DFT results

WSe2, atomically thin sheet by optB86b-vdW → EA 3.64 eV
tetragonal Na4VO4 (I-4, no. 82) by GGA-PBEsol → formation energy from the elements -1.88 eV atom⁻¹